Simulation summary

Pb3S2Se (space group Cm), neutral S-on-Pb antisite (site 6 of 6), 36-atom cell, from the pure elements / r2SCAN meta-GGA / defect formation enthalpy ΔHf: 2.2 eV
Sr₂RuRhGe₂ (space group No. 115), neutral rhodium-on-germanium antisite (Rh_Ge), 24-atom supercell, elemental reference states / PET-OMat-S (machine-learned potential) (remark: doubtful: it relaxed to a cell whose proportions differ from the given one's by over 8%) / defect formation enthalpy ΔHf: 2.5 eV
Cd₂HgSe₃ (space group No. 4), neutral cadmium-on-mercury antisite (Cd_Hg), 24-atom supercell, elemental reference states / MACE-MPA-0 (machine-learned potential) / defect formation enthalpy ΔHf: -0.9 eV
W₃MoSe₇Te (space group No. 6), neutral tungsten vacancy (V_W) (site 3 of 3), 24-atom supercell, elemental reference states / rVV10 / defect formation enthalpy ΔHf: 3.7 eV